We ran MACE-MPA-0 (machine-learned potential) on MgZn3S2Se2 (space group P3m1) (-1.5% uniaxial strain along [0001]) and found that its softest optical mode frequency at q = 0 (negative if unstable) is 43.70 cm⁻¹. When NbSiC2 (space group P3m1, trigonal) is calculated with PBEsol, the cell parameter a is 3.188 angstrom, the c-axis lattice parameter is 16.50 angstrom, the calculated density is 4.975 g cm⁻³, the average nearest-neighbor distance is 1.957 angstrom, the smallest first-neighbour distance of niobium is 2.040 angstrom and the longest Nb bond length in the first coordination shell is 2.159 angstrom.